Computed values

With LAK on r2SCAN geometries, we obtain for an O atom (bonded to 1 In, 1 Ga and 1 Zn; 3.74 Å from the defect) at an O vacancy holding one H (charge -1; as H on metal; the missing O was bonded to 2 In and 1 Ga; nearest metals Ga at 2.1 Å, Ga at 2.3 Å, In at 2.6 Å, In at 2.8 Å and In at 3.5 Å) in amorphous InGaZnO4 (remark: such values missed their lab check; a learned potential made the glass; it may ionize in a larger cell; metals trap two of the electrons, and in HSE06 such forms are almost never as stable as charge +1) a ¹⁷O quadrupolar coupling constant C_Q of 4.03 MHz.